First-principles data

HSE06+D3(BJ) gives Hf1 S1 Se1 Te4 Zr2 in Cm (remark: doubtful: it includes the strain energy of another functional's geometry) a formation energy referenced to the Cm phases of HfZr$_2$Se$_2$Te$_4$ and HfZr$_2$S$_2$Te$_4$ of 1.418 meV atom⁻¹.